Relaxed structures from a DFT study of interstitial B near the interface of amorphous SiO2 on amorphous InGaZnO4

They can include metastable forms and reference structures, such as a clean host or a free molecule. Learned potentials proposed many of the starting structures, and made any amorphous part.

A periodic cell (BGa40In40O300Si70Zn40, charge +3), relaxed in HSE06:
491
Lattice="11 11 0 -11 11 0 0 0 26.3236" pbc="T T T"
O -3.368 9.883 0.125
Si -1.669 9.988 0.07
O -6.476 13.861 0.11
O -4.418 15.467 0.078
O 7.574 9.96 0.159
Si 9.258 10.052 0.18
O -8.882 11.511 0.304
O -1.197 11.456 0.347
O -4.112 12.774 0.348
O 6.661 12.893 0.437
Zn 0.408 5.721 0.512
O 1.439 7.532 0.476
Zn -2.016 13.086 0.567
O 4.61 14.728 0.577
O 1.419 18.383 0.598
In 5.204 5.93 0.736
Ga -4.68 11.079 0.688
Ga 6.23 11.153 0.726
O 9.683 11.492 0.656
Zn 8.721 13.087 0.677
Zn 0.251 16.71 0.661
O 2.097 13.591 0.788
In -5.681 5.756 0.905
O -1.485 6.007 0.898
O 2.304 10.588 0.882
O 6.529 7.478 1.005
O -1.68 16.976 1.032
O -4.375 7.391 1.076
O -1.059 8.976 1.204
O -1.128 19.921 1.208
In -2.412 7.493 1.89
In -2.581 18.525 1.924
Ga 0.793 8.613 1.997
Zn 2.922 14.894 2.049
Ga 0.717 19.496 2.011
O 0.88 4.614 2.106
O -2.137 3.255 2.204
In 1.889 12.037 2.244
O -1.979 14.139 2.173
O 0.941 15.723 2.261
O -4.979 10.685 2.424
In -9.164 12.008 2.365
O 4.339 5.307 2.501
O 5.951 10.725 2.466
O 4.257 16.367 2.681
O -8.347 8.401 2.794
Zn -6.37 9.292 2.759
Zn 4.52 9.365 2.783
Ga -0.495 3.605 2.86
Zn 2.614 4.344 2.928
O 2.582 8.4 2.882
Ga -0.376 14.557 2.913
O 0.771 21.192 2.936
O -0.202 7.393 3.125
O 0.659 10.194 3.132
O -5.069 13.762 3.105
O 0.225 1.942 3.193
O -7.54 10.895 3.226
O 5.892 13.791 3.21
O -0.172 18.372 3.186
O 0.376 12.951 3.333
O 3.441 10.889 3.437
Zn -3.189 13.428 3.459
O -8.07 13.515 3.46
O 3.054 13.512 3.495
Zn 7.75 13.458 3.531
O -2.93 8.481 3.652
O 8.044 8.516 3.682
Ga -5.414 15.47 3.698
Zn 3.575 17.929 3.746
Zn 3.563 6.983 3.799
Ga 5.482 15.468 3.813
Zn -3.642 10.246 3.87
Zn 7.306 10.273 3.877
O -3.994 16.599 3.878
O -4.049 5.569 3.967
In -5.99 12.128 3.976
Zn 0.694 16.824 4.035
Ga -8.802 9.767 4.096
In 4.959 12.167 4.067
Zn 0.521 5.922 4.188
Ga 2.134 9.828 4.197
O -5.939 8.127 4.269
O 5.036 8.132 4.28
O -2.503 11.778 4.274
O 8.462 11.796 4.272
O -0.763 4.438 4.535
O 2.413 5.619 4.519
O -0.723 15.442 4.553
In -0.466 0.599 4.657
In -0.412 11.586 4.685
In -1.167 8.21 4.796
In -1.189 19.123 4.839
Zn -4.23 7.342 4.896
Zn 6.741 7.352 4.911
O 2.355 17.102 4.965
O -4.961 10.777 5.207
Ga 2.511 13.186 5.237
O 6.049 10.815 5.279
O -9.325 11.489 5.279
Ga -8.476 13.118 5.273
O 1.684 11.54 5.435
O -6.257 15.53 5.36
In -2.651 15.915 5.405
In -2.71 4.887 5.457
O -3.745 14.126 5.52
O 4.704 15.548 5.476
O 7.221 14.092 5.59
O -8.416 8.974 5.67
O 2.581 8.963 5.721
O -0.426 20.792 5.658
O -2.405 6.907 5.849
O -0.413 9.79 5.758
O -6.75 12.83 5.835
O -2.52 17.917 5.86
O 0.207 6.944 6.013
Zn -6.023 9.24 5.988
Zn 4.961 9.278 6.024
O 4.211 12.869 5.962
O 0.117 17.965 6.107
Ga 3.116 4.924 6.216
O -0.929 1.802 6.325
O 1.809 3.512 6.262
O -0.921 12.82 6.342
O 1.819 14.55 6.298
Ga 3.112 15.961 6.327
Zn -0.189 3.59 6.404
In 7.89 12.235 6.416
In -3.064 12.277 6.396
Zn -0.173 14.62 6.401
Ga 1.83 18.494 6.515
Ga 1.75 7.647 6.68
Ga -5.387 14.514 6.696
Ga 5.569 14.474 6.765
O -4.783 7.911 6.948
O 6.182 7.95 6.984
In -9.037 10.436 7.22
O -1.58 4.75 7.286
O 2.91 6.383 7.273
In 1.96 10.52 7.302
O -1.595 15.764 7.301
O 8.195 10.441 7.357
O -2.85 10.466 7.358
Ga -1.04 6.584 7.46
O 2.964 17.382 7.455
O -4.413 4.877 7.628
Zn -0.992 9.83 7.634
O -6.807 10.115 7.562
O 4.158 10.131 7.612
Ga -6.519 11.93 7.628
O -4.91 12.83 7.565
O 6.09 12.798 7.645
O -4.427 15.893 7.615
Ga -1.003 17.582 7.561
Zn -0.95 20.774 7.57
Ga 4.461 11.942 7.716
O -7.057 14.901 7.824
Ga -3.497 8.83 7.888
Ga 7.503 8.838 7.907
O 3.96 14.892 7.927
O -8.308 12.277 7.98
O 1.524 19.589 8.143
O -1.794 8.1 8.219
O 1.527 8.639 8.243
O 2.7 12.273 8.216
O -1.804 19.099 8.25
Zn -0.686 1.608 8.399
Ga 2.342 3.004 8.411
Zn -5.318 6.595 8.4
Zn 5.71 6.611 8.405
O -10.703 10.95 8.432
Zn -0.681 12.649 8.413
O -2.564 13.226 8.441
O 0.273 10.976 8.486
O 8.448 13.204 8.454
Ga 2.358 14.029 8.503
Ga -3.087 4.001 8.636
Ga -3.073 15.038 8.609
O 0.508 3.238 8.716
O 0.368 6.134 8.705
O 0.516 14.244 8.763
O 0.357 17.128 8.797
In 2.272 6.928 9.415
Ga -4.268 12.517 9.398
In 2.275 17.977 9.408
O -6.658 7.639 9.49
O 4.303 7.613 9.461
Ga 6.734 12.494 9.459
Ga -0.243 4.682 9.641
O -4.161 9.159 9.585
O 6.839 9.172 9.604
O -6.035 11.726 9.626
In -6.27 9.616 9.738
O 4.975 11.696 9.715
Ga -0.242 15.665 9.701
In 4.726 9.587 9.789
Zn -6.234 15.063 9.795
O -2.071 4.903 9.901
O -4.437 14.333 9.896
O 6.584 14.319 9.935
Zn 4.789 15.087 9.878
O -2.078 15.9 9.924
Zn 0.892 20.666 10.019
Zn 0.881 9.656 10.073
O -7.932 13.983 10.187
O 3.088 14.023 10.28
O -4.702 6.146 10.42
O -4.69 17.186 10.398
O 3.493 5.519 10.542
O 3.483 16.568 10.577
O -8.163 10.14 10.732
O 2.819 10.123 10.779
O 7.638 11.743 10.848
O -3.395 11.756 10.809
In 8.333 9.732 10.941
In -2.697 9.757 10.924
O -0.734 10.391 10.883
O 10.29 10.405 10.868
In 3.119 12.124 11.045
O 1.373 7.973 11.074
In -7.864 12.126 11.052
O 1.377 19.01 11.087
Ga -3.068 5.832 11.22
Ga -3.067 16.867 11.219
O 0.519 4.981 11.296
Ga -6.217 6.742 11.318
Ga 4.782 6.714 11.307
O 0.524 15.981 11.345
O -1.245 13.517 11.438
O -1.231 2.52 11.462
Zn 2.335 4.246 11.501
Zn 2.356 15.301 11.552
O -2.005 7.243 11.69
O -2.015 18.295 11.678
In -3.27 13.651 11.829
Ga -0.409 0.921 11.914
Ga -0.421 11.921 11.91
In 7.752 13.629 11.878
O 1.29 1.625 12.017
O -6.244 8.515 12.037
O 4.771 8.503 12.002
O 1.274 12.611 12.025
O -5.293 13.495 12.326
O 5.719 13.526 12.347
In 0.131 6.913 12.364
In 0.137 17.927 12.368
O -3.413 15.639 12.548
Zn -0.44 3.87 12.636
O -3.373 4.627 12.578
Zn -0.455 14.853 12.633
In -8.289 8.919 12.749
In 2.707 8.921 12.743
O -3.417 9.508 12.833
O 7.603 9.52 12.858
O 4.589 5.722 13.036
O -7.383 12.14 13.094
O 3.611 12.16 13.093
O 4.593 16.73 13.058
O 2.484 4.181 13.427
O 2.221 6.872 13.36
O 2.216 17.875 13.379
Zn -2.48 7.905 13.527
Ga -5.231 9.203 13.526
Ga 5.781 9.215 13.495
O -1.076 11.056 13.458
O 9.942 11.054 13.468
Si -5.865 12.55 13.541
Si 5.129 12.564 13.541
O 2.482 15.196 13.476
Zn -2.468 18.916 13.547
O 5.948 11.162 13.646
O -0.652 5.511 13.725
O -0.59 8.398 13.697
O -9.609 10.148 13.743
O 1.372 10.135 13.74
O -5.056 11.146 13.673
O -0.765 16.517 13.65
O -0.574 19.402 13.73
Si 3.144 5.632 13.867
Zn -3.086 11.204 13.87
Zn 7.923 11.198 13.934
In -5.019 15.244 13.895
In 5.984 15.249 13.904
Si 3.153 16.646 13.896
In 1.931 2.094 14.032
O -2.763 13.123 14.019
In 1.924 13.103 14.035
O -0.115 2.706 14.149
O 8.259 13.119 14.061
O -0.134 13.702 14.147
Si -0.152 9.88 14.162
Si -0.129 20.89 14.181
O -4.331 7.758 14.378
O 6.656 7.758 14.362
O -6.888 9.225 14.516
O 4.112 9.246 14.467
O -5.847 13.562 14.768
O 5.139 13.566 14.777
Si -1.489 2.587 15.009
Si -1.518 13.57 14.99
Si -1.224 16.481 15.2
Si -1.185 5.495 15.253
O 3.455 5.645 15.449
O -2.312 6.675 15.399
O -2.332 17.67 15.403
O -4.596 5.319 15.529
O -4.623 16.326 15.518
O 3.487 16.672 15.472
O -1.85 4.063 15.573
Si -3.958 6.751 15.61
O -1.88 15.05 15.553
Si -3.98 17.755 15.599
O -0.602 10.024 15.726
O -0.544 21.064 15.756
Si 4.095 9.725 16.035
O -8.86 13.039 15.998
O 2.08 13.046 16.009
Si -6.905 9.702 16.083
O 0.062 16.744 16.119
O 5.447 10.589 16.239
O -1.256 12.555 16.212
O -1.194 1.603 16.25
O 0.024 5.765 16.274
O -5.578 10.596 16.293
O 2.796 10.565 16.447
O -3.079 10.787 16.448
O 7.972 10.848 16.361
O -8.202 10.548 16.498
Si -1.47 11.018 16.654
Si 9.581 11.064 16.671
Si 3.645 5.137 16.981
O -4.31 7.442 17.02
O 6.674 7.451 17.007
O 4.229 8.48 17.035
O -6.544 14.766 17.035
Si 3.643 16.145 17.001
O -6.753 8.466 17.095
Si 2.492 12.014 17.143
O 4.421 14.757 17.065
Si 6.578 11.228 17.17
Si -8.478 12.019 17.152
Si -4.455 11.194 17.26
O 6.34 12.814 17.344
O -4.647 12.791 17.414
O 2.16 4.957 17.611
O 2.14 16.016 17.595
Si 0.626 16.563 17.608
Si 0.648 5.499 17.726
Si 5.28 7.548 17.824
O 4.491 6.152 17.925
Si -5.696 7.513 17.853
Si 4.994 13.537 17.921
Si -5.99 13.563 17.928
O 3.822 12.429 17.986
O -7.168 12.459 18.018
O 4.517 17.12 17.955
O -1.07 10.776 18.185
O 9.931 10.849 18.223
O -9.67 11.895 18.233
O 1.315 11.868 18.244
O 0.586 18.038 18.282
O -0.324 15.556 18.445
O 0.649 6.909 18.51
O -0.272 4.484 18.587
O 6.624 10.566 18.637
O -4.488 10.537 18.741
Si -0.059 11.71 19.046
Si 0.013 0.69 19.105
O -5.221 8.071 19.303
O 5.748 8.165 19.256
O -0.867 13.095 19.251
O 5.397 14.068 19.407
O -5.596 14.182 19.384
O -0.705 2.075 19.498
O 2.644 8.257 19.578
O 2.626 19.116 19.615
Si -0.571 14.599 19.712
Si 1.185 18.382 19.726
Si 5.93 9.698 19.794
Si -0.534 3.607 19.907
Si 1.304 7.4 19.877
Si -5.085 9.581 19.892
O 4.411 10.173 20.142
O -6.602 9.943 20.353
O 3.17 15.021 20.398
O 3.157 3.922 20.509
O -10.614 10.953 20.48
O 0.22 11.035 20.476
O 1.383 17.01 20.532
Si -6.24 14.931 20.637
O -1.771 15.2 20.64
O 0.205 19.35 20.569
O -1.867 4.082 20.724
O 0.284 8.382 20.652
O 0.719 14.501 20.672
Si 4.733 14.801 20.663
O 5.175 5.495 20.787
Si 3.409 9.071 20.753
O 1.712 6.163 20.851
Si -7.611 8.797 20.872
O 5.335 16.285 20.933
O 0.674 3.764 20.969
Si 1.829 15.574 21.069
O -4.214 9.679 21.246
O 6.77 9.844 21.154
Si 1.96 4.638 21.297
Si 0.67 9.786 21.37
Si 0.682 20.669 21.385
O 4.249 7.973 21.603
O -6.869 7.623 21.723
O 2.271 9.79 21.652
O -8.748 9.513 21.773
Si 5.165 6.686 21.871
O 4.911 13.922 22.01
O -5.846 14.138 21.992
Si -5.925 6.37 22.092
O 6.708 7.066 22.105
Si -2.089 14.974 22.198
Si -2.199 3.892 22.284
O -3.258 13.879 22.328
O -4.449 6.914 22.442
O 7.459 14.062 22.53
Si -4.224 10.302 22.75
Si 6.813 10.344 22.699
O -4.873 11.789 22.719
O 1.985 15.754 22.663
O -2.003 7.979 22.798
O -0.108 9.852 22.771
Si -4.701 13.378 22.814
O -0.092 20.799 22.78
O 2.34 4.65 22.904
O 6.129 11.793 22.886
O -0.934 3.219 23.036
Si 6.062 13.386 22.994
O -0.784 14.492 23.013
O -2.526 16.348 22.983
O -1.959 18.966 23.016
O -2.372 5.341 23.059
O -2.659 10.503 23.148
O 8.39 10.537 23.05
Si -3.046 6.825 23.183
Si -3.114 17.862 23.156
O 4.571 6.084 23.274
Si -1.502 9.413 23.405
O 4.4 16.611 23.39
Si -1.493 20.461 23.464
O 6.144 9.282 23.692
Si 3.188 5.581 23.902
O -4.972 9.386 23.851
Si 2.915 16.147 23.899
O -8.144 11.621 24.429
O -4.902 13.835 24.363
O 2.262 6.767 24.472
O 5.707 13.822 24.517
Si -0.59 3.188 24.609
Si -0.496 14.542 24.598
O 2.319 17.445 24.694
O -3.601 17.825 24.728
O 0.321 1.827 24.835
O -3.321 6.891 24.793
O 0.667 13.481 24.931
O 2.897 14.843 24.866
O -1.275 9.283 24.995
O 2.682 9.326 25.056
O 2.962 12.104 25.121
O -1.253 20.536 25.055
O -0.088 4.612 25.214
O -0.25 16.035 25.202
O 3.769 4.78 25.274
Si -9.193 12.53 25.29
O -1.952 14.228 25.327
O -2.032 3.048 25.352
O -8.384 9.113 25.389
In -4.692 8.335 25.549
In 6.116 8.533 25.532
Si 2.193 13.507 25.492
In -2.339 5.156 25.604
Si -7.761 10.56 25.631
O 2.318 3.002 25.683
Si 2.601 7.826 25.66
In -2.503 16.262 25.652
B -7.45 14.529 25.769
Si 2.653 18.533 25.834
Si 3.174 10.662 25.863
Si -4.907 13.982 25.942
Si 5.892 14.188 26.075
O -4.203 4.553 26.246
O 4.145 7.487 26.153
O 4.798 10.402 26.153
O -6.287 10.492 26.242
O -6.786 7.29 26.275

A periodic cell (BGa40In40O300Si70Zn40, charge +2, net moment 1 μB), relaxed in HSE06:
491
Lattice="11 11 0 -11 11 0 0 0 26.3236" pbc="T T T"
O -4.259 4.595 0.007
O -6.053 10.236 0.014
Si -1.562 10.013 0.068
O 7.609 10.027 0.148
Si 9.297 10.116 0.061
O -4.402 15.432 0.113
O -3.236 9.864 0.255
O -1.062 11.477 0.331
O 9.749 11.611 0.26
O -6.385 13.679 0.251
O 2.072 2.471 0.424
O -3.985 12.744 0.356
O 6.662 12.927 0.411
Zn -1.926 13.083 0.548
Zn 8.786 13.188 0.522
O 1.497 18.554 0.527
Zn 0.335 5.885 0.591
O 1.563 7.478 0.555
O 4.555 14.741 0.572
Zn 0.372 16.818 0.576
Ga 6.241 11.185 0.718
O 2.094 13.512 0.74
O 2.182 10.449 0.85
O -8.597 10.711 0.814
Ga -4.557 11.06 0.78
In -5.7 5.816 0.939
In 5.458 5.957 0.997
O -1.555 17.052 0.992
O -1.547 6.071 1.095
O -4.37 7.439 1.081
O 6.714 7.544 1.079
O -0.908 8.992 1.167
O -1.026 20.134 1.196
In -2.437 7.684 1.884
In -2.337 18.652 1.911
Ga 0.933 8.703 1.965
Zn 2.964 14.868 1.983
Ga 0.881 19.674 1.99
O -1.905 14.193 2.123
O -2.067 3.21 2.151
O 0.895 4.733 2.16
In 1.892 12.005 2.209
O 1.019 15.769 2.189
In -9.023 12.04 2.309
O -4.924 10.761 2.522
O 6.012 10.768 2.471
O 4.398 5.321 2.606
O 4.28 16.415 2.704
Ga -0.43 3.58 2.815
Zn -6.389 9.394 2.769
Zn 4.589 9.393 2.787
Zn 2.648 4.356 2.924
O -8.302 8.475 2.859
O 2.7 8.458 2.891
Ga -0.3 14.609 2.873
O -0.047 7.501 3.146
O -10.213 10.264 3.085
O -4.994 13.786 3.145
O -0.111 18.475 3.105
O 0.369 1.979 3.23
O 0.73 10.259 3.151
O 5.937 13.838 3.196
O 0.428 13 3.327
O 3.488 10.935 3.39
O -7.46 10.952 3.444
Zn -3.111 13.454 3.396
O 3.096 13.531 3.455
Zn 7.793 13.469 3.475
O -7.974 13.56 3.507
O -2.863 8.558 3.695
O 8.128 8.555 3.683
Ga -5.379 15.456 3.799
Ga 5.511 15.506 3.818
Zn 3.644 18.001 3.79
Zn 3.597 7.02 3.859
Zn -3.585 10.302 3.93
Zn 7.372 10.303 3.866
O -3.961 16.599 3.885
Zn 0.766 16.9 3.937
O -4.033 5.615 3.986
In 5.008 12.203 4.045
Zn 0.564 5.927 4.093
In -5.904 12.183 4.078
Ga -8.769 9.848 4.196
Ga 2.206 9.877 4.208
O 8.521 11.832 4.249
O -5.877 8.22 4.297
O 5.104 8.16 4.292
O -2.436 11.843 4.255
O -0.73 4.44 4.501
O 2.451 5.642 4.546
O -0.659 15.509 4.505
In -0.395 0.616 4.637
In -0.359 11.631 4.691
In -1.076 8.227 4.794
In -1.107 19.156 4.831
Zn -4.182 7.382 4.918
Zn 6.816 7.374 4.878
O 2.386 17.144 4.955
Ga 2.553 13.217 5.196
O -4.818 10.878 5.332
O 6.11 10.854 5.268
Ga -8.44 13.139 5.277
In -2.653 4.906 5.415
O -9.298 11.526 5.398
O 1.74 11.563 5.427
O -6.224 15.554 5.436
In -2.594 15.925 5.39
O 4.728 15.573 5.479
O 7.25 14.126 5.587
O -3.731 14.165 5.574
O -8.382 8.998 5.736
O 2.608 8.977 5.722
O -0.445 20.835 5.701
O -2.352 6.926 5.832
O -0.396 9.838 5.773
O -2.459 17.932 5.838
O -6.73 12.861 5.918
O 4.246 12.89 5.937
O 0.244 6.948 6.017
Zn -5.955 9.297 6.018
Zn 5.04 9.302 6.022
O 0.156 18 6.113
Ga 3.128 4.94 6.24
O -0.903 1.822 6.315
O 1.843 3.518 6.302
O -0.895 12.865 6.335
O 1.852 14.569 6.265
Ga 3.127 15.983 6.309
Zn -0.158 3.609 6.355
In -3.062 12.284 6.394
In 7.928 12.257 6.387
Zn -0.13 14.66 6.367
Ga 1.858 18.521 6.542
Ga 1.778 7.661 6.682
Ga -5.36 14.539 6.77
Ga 5.607 14.502 6.759
O -4.734 7.939 6.962
O 6.223 7.958 6.985
O -1.551 4.762 7.275
O 2.936 6.404 7.294
In -8.998 10.466 7.287
In 1.993 10.539 7.297
O -1.555 15.784 7.295
Ga -1.014 6.599 7.444
O -2.812 10.516 7.446
O 8.18 10.498 7.427
O 2.973 17.382 7.463
Ga -0.986 17.612 7.548
O -6.758 10.137 7.592
O 4.199 10.15 7.589
O 6.121 12.822 7.629
O -4.878 12.856 7.623
Zn -0.954 20.829 7.593
O -4.398 4.897 7.653
Zn -0.957 9.856 7.652
Ga -6.484 11.953 7.691
Ga 4.497 11.965 7.695
O -4.403 15.917 7.683
Ga -3.455 8.856 7.911
Ga 7.525 8.856 7.914
O -7.031 14.929 7.881
O 3.987 14.904 7.927
O -8.261 12.275 8.124
O -1.755 8.117 8.218
O 1.562 8.66 8.247
O 2.74 12.289 8.207
O -1.783 19.126 8.25
O 1.557 19.609 8.192
Zn -0.65 1.644 8.38
Ga 2.376 3.025 8.446
Zn -5.284 6.614 8.408
Zn 5.733 6.631 8.423
Zn -0.643 12.678 8.388
O 8.478 13.222 8.449
O -10.687 10.977 8.461
O 0.316 11.007 8.489
O -2.523 13.239 8.457
Ga 2.397 14.042 8.506
Ga -3.057 4.014 8.627
Ga -3.041 15.039 8.628
O 0.543 3.252 8.745
O 0.387 6.158 8.711
O 0.56 14.269 8.759
O 0.367 17.16 8.802
In 2.294 6.937 9.418
Ga -4.206 12.503 9.426
Ga 6.789 12.481 9.428
In 2.298 17.976 9.42
O -6.634 7.637 9.494
O 4.325 7.624 9.47
Ga -0.222 4.701 9.632
O -4.133 9.127 9.611
O 6.844 9.129 9.617
O -5.98 11.713 9.678
O 5.013 11.699 9.696
Ga -0.217 15.685 9.69
In -6.237 9.611 9.767
In 4.743 9.6 9.765
Zn -6.187 15.075 9.837
O -2.051 4.916 9.903
O -4.389 14.321 9.937
O 6.618 14.305 9.936
Zn 4.828 15.092 9.866
O -2.051 15.91 9.935
Zn 0.904 20.643 10.017
Zn 0.916 9.664 10.063
O -7.89 14.004 10.233
O 3.125 14.023 10.286
O -4.7 6.124 10.428
O -4.699 17.158 10.431
O 3.494 5.542 10.564
O 3.494 16.567 10.581
O -8.145 10.127 10.747
O 2.847 10.125 10.773
O -3.347 11.734 10.844
O 7.658 11.717 10.84
In -2.663 9.712 10.944
In 8.34 9.689 10.941
O -0.707 10.367 10.877
O 10.295 10.357 10.868
In -7.862 12.121 11.029
In 3.15 12.124 11.038
O 1.392 7.979 11.087
O 1.394 18.998 11.104
Ga -3.059 5.833 11.221
Ga -3.064 16.851 11.234
O 0.534 4.984 11.294
Ga -6.208 6.732 11.326
Ga 4.782 6.716 11.332
O 0.543 15.977 11.342
O -1.232 2.501 11.439
O -1.231 13.512 11.443
Zn 2.352 4.26 11.519
Zn 2.376 15.294 11.552
O -2.02 7.271 11.678
O -2.021 18.29 11.679
In -3.255 13.649 11.847
In 7.747 13.627 11.849
Ga -0.415 0.897 11.878
Ga -0.413 11.909 11.89
O 1.283 1.599 12
O -6.233 8.501 12.045
O 4.76 8.488 12.037
O 1.286 12.596 12.012
O 5.721 13.499 12.349
In 0.133 6.909 12.354
O -5.279 13.498 12.354
In 0.141 17.912 12.365
Zn -0.428 3.839 12.603
O -3.385 4.62 12.568
Zn -0.431 14.841 12.627
O -3.407 15.635 12.573
In -8.292 8.912 12.746
In 2.706 8.908 12.753
O -3.416 9.493 12.851
O 7.587 9.49 12.855
O 4.575 5.707 13.063
O -7.387 12.136 13.082
O 3.615 12.141 13.094
O 4.591 16.716 13.068
O 2.465 4.167 13.447
O 2.205 6.856 13.379
O -1.07 11.045 13.443
O 9.935 11.041 13.44
O 2.215 17.862 13.391
Zn -2.482 7.891 13.543
Ga -5.233 9.194 13.536
Ga 5.769 9.194 13.524
Si -5.874 12.541 13.549
Si 5.132 12.544 13.549
O 2.482 15.18 13.478
O -0.733 5.491 13.648
O -0.775 16.503 13.639
Zn -2.477 18.895 13.555
O -0.589 8.384 13.697
O -9.62 10.136 13.75
O -5.065 11.135 13.672
O 5.939 11.136 13.66
O -0.581 19.384 13.711
O 1.372 10.125 13.753
Zn -3.089 11.196 13.845
Si 3.127 5.616 13.888
Zn 7.915 11.186 13.865
In -5.03 15.228 13.904
In 5.983 15.23 13.898
Si 3.149 16.632 13.903
In 1.917 2.06 14.018
O -2.76 13.106 14.022
In 1.924 13.079 14.023
O 8.246 13.098 14.027
O -0.124 2.691 14.137
Si -0.156 9.871 14.159
O -0.128 13.691 14.151
Si -0.146 20.874 14.16
O -4.338 7.752 14.401
O 6.656 7.751 14.4
O -6.901 9.206 14.512
O 4.098 9.219 14.5
O -5.871 13.547 14.783
O 5.15 13.549 14.782
Si -1.505 2.554 14.983
Si -1.515 13.555 14.988
Si -1.213 5.458 15.191
Si -1.227 16.46 15.19
O -2.321 6.647 15.394
O -2.332 17.648 15.414
O -1.874 4.032 15.544
O -4.609 5.301 15.528
O 3.437 5.628 15.471
O -1.884 15.032 15.549
O -4.627 16.305 15.531
O 3.475 16.654 15.482
Si -3.968 6.729 15.619
Si -3.981 17.732 15.624
O -0.626 10.013 15.72
O -0.605 21.023 15.723
O -8.908 12.975 15.989
O 2.103 13.011 15.993
O 0.06 5.714 16.132
Si -6.922 9.671 16.081
Si 4.076 9.697 16.067
O 0.072 16.71 16.095
O -1.234 1.553 16.216
O -1.259 12.542 16.213
O -5.604 10.582 16.28
O 5.402 10.598 16.264
O -3.098 10.784 16.444
O 7.917 10.808 16.402
O -8.234 10.487 16.506
O 2.767 10.52 16.49
Si 9.528 11.017 16.648
Si -1.488 11.006 16.652
Si 3.608 5.118 17.004
O -4.304 7.401 17.043
O 6.676 7.407 17.044
Si 3.631 16.123 17.009
O -6.742 8.434 17.085
O 4.245 8.459 17.071
Si -8.524 11.962 17.148
Si 2.48 11.99 17.147
O -6.604 14.733 17.068
O 4.402 14.73 17.069
Si -4.481 11.178 17.248
Si 6.536 11.2 17.216
O -4.688 12.773 17.411
O 6.319 12.789 17.401
O 2.111 4.963 17.622
Si 0.598 5.525 17.629
O 2.128 15.995 17.607
Si 0.613 16.542 17.594
O 4.472 6.119 17.943
Si -5.697 7.485 17.866
Si 5.279 7.506 17.858
Si -6.043 13.516 17.936
Si 4.966 13.521 17.947
O -7.21 12.403 18.006
O 3.796 12.409 18.011
O 4.507 17.096 17.965
O -1.09 10.768 18.185
O 9.905 10.766 18.186
O -9.709 11.845 18.239
O 1.282 11.882 18.226
O 0.563 18.023 18.248
O 0.58 6.997 18.303
O -0.358 15.55 18.426
O -0.392 4.557 18.47
O -4.513 10.511 18.721
O 6.539 10.523 18.682
Si -0.081 11.71 19.04
Si -0.072 0.686 19.053
O -0.862 2.076 19.258
O -5.236 8.053 19.316
O 5.74 8.098 19.304
O -0.892 13.091 19.252
O -5.664 14.087 19.413
O 5.345 14.08 19.427
O 2.607 8.185 19.552
O 2.585 19.144 19.565
Si -0.666 3.589 19.728
Si 1.2 7.404 19.719
Si -0.607 14.601 19.701
Si 1.148 18.406 19.686
Si -5.098 9.571 19.891
Si 5.894 9.63 19.852
O 4.371 10.036 20.248
O -6.615 9.933 20.351
O 3.134 15.06 20.448
O 3.095 3.911 20.507
O 0.204 8.393 20.517
O -10.768 11.033 20.491
O 0.228 11.042 20.466
O 1.338 17.054 20.535
O 0.157 19.408 20.475
O -1.96 4.062 20.6
O 1.482 6.069 20.577
O -1.818 15.186 20.622
O 0.594 3.61 20.727
O 0.685 14.533 20.657
Si 4.702 14.83 20.684
Si -6.308 14.86 20.652
O 5.171 5.406 20.777
Si -7.676 8.825 20.839
Si 3.348 8.92 20.794
O 5.309 16.317 20.928
Si 1.78 4.591 21.117
Si 1.777 15.614 21.082
O -4.206 9.711 21.223
O 6.737 9.806 21.21
Si 0.624 9.745 21.318
Si 0.602 20.716 21.329
O -7.017 7.615 21.708
O 4.078 7.764 21.677
O -8.82 9.596 21.683
O 2.208 9.67 21.656
Si 5.014 6.488 21.96
O 4.907 13.949 22.024
O -5.939 14.086 22.026
Si -6.022 6.401 22.077
Si -2.275 3.984 22.177
Si -2.133 14.969 22.184
O 6.503 6.975 22.292
O -3.332 13.913 22.329
O -4.599 7.043 22.438
O 7.476 14.031 22.499
O 1.926 4.733 22.725
O -0.139 9.799 22.72
Si -4.202 10.336 22.729
Si 6.773 10.353 22.744
O -4.898 11.798 22.704
O 1.889 15.778 22.682
O -0.161 20.748 22.735
O -2.558 5.444 22.831
O -2.114 8.043 22.788
Si -4.755 13.379 22.843
O 6.094 11.81 22.912
O -2.1 18.966 22.895
O -0.938 3.486 22.962
Si 6.067 13.411 22.999
O -0.822 14.475 22.983
O -2.546 16.348 22.963
Si -3.18 6.898 23.141
O -2.636 10.592 23.106
O 8.354 10.553 23.076
Si -3.188 17.825 23.179
O 4.385 5.695 23.255
Si -1.54 9.445 23.383
O 4.332 16.585 23.354
Si -1.563 20.414 23.41
Si 2.985 5.147 23.845
O 6.109 9.314 23.767
O -4.89 9.412 23.836
Si 2.871 16.106 23.903
O -4.927 13.802 24.41
Si -0.667 3.662 24.53
O 5.725 13.887 24.517
Si -0.482 14.528 24.56
O 3.209 3.78 24.727
O 2.32 17.402 24.739
O 2.386 6.34 24.766
O -3.441 6.934 24.759
O 2.883 14.744 24.803
O -3.555 17.805 24.783
O 0.654 13.425 24.869
O 0.528 2.623 24.984
O -1.267 9.321 24.965
O -7.642 11.945 25.016
O -1.334 20.361 25.003
O -0.325 5.141 25.117
O 2.811 9.092 25.096
O -8.135 9.151 25.132
O 2.906 11.952 25.118
O -0.199 16.009 25.173
O -2.066 3.332 25.29
O -1.933 14.235 25.312
Si 2.177 13.403 25.443
In -4.813 8.432 25.589
In 6.191 8.512 25.587
Si -7.671 13.452 25.612
Si 2.748 7.591 25.738
In -2.444 16.249 25.694
Si 2.717 18.626 25.729
In -2.455 5.385 25.755
Si -7.632 10.52 25.88
Si 3.144 10.507 25.877
Si -4.874 13.926 26
Si 5.862 14.225 26.09
O -6.744 7.301 26.214
O 4.31 7.309 26.218
B 0.795 2.58 26.281
O 4.767 10.348 26.265
